First-principles data

* (1 0 0)-oriented tetragonal Ga2LiNaTe4 surface [I-4], 10.1 Å thick layer: HSE06@PBE calculated smallest direct gap 2.343 eV
* hexagonal sodium antimonide [P6_3/mmc], neutral Na vacancy (11-fold site), 24-atom host supercell: HSE06+D3(BJ) (remark: doubtful) net spin moment of the cell 0.484 μB, largest spin moment on one atom 0.040 μB